| Crystal | Functional | Remark | Step-foot adsorption energy, E_ads = E(slab+atom) − E(slab) − E(atom) [eV] |
|---|---|---|---|
| isolated Mn adatom at the B-type step (triangular microfacet) on Al(111) | r2SCAN+rVV10 | this method missed its lab check on metal adatoms; the adatom is metastable, as it's lower once it enters or rearranges the surface | -2.978 |
| single Ni adatom at an A step (with a square microfacet) of Ti(0001) | r2SCAN+rVV10 | this method missed its lab check on metal adatoms | -5.367 |
| a single In adatom at a close-packed step of W(110) | RPBE | the same calculation in r2SCAN+rVV10 missed its lab check on metal adatoms | -3.090 |